Computed values

AgC₂N₃ (Pnma), -3% uniaxial deformation along [001], cell otherwise fixed / DFT (r2SCAN) / E_strain 0.851 meV per atom / uniaxial stress (tension positive) -0.640 GPa
ordered Al₁.₅In₀.₅S₃ (Cm), under biaxial strain of +3% in the (001) plane / DFT-PBEsol (remark: without LO-TO splitting) / highest Γ-point phonon frequency 498 cm^-1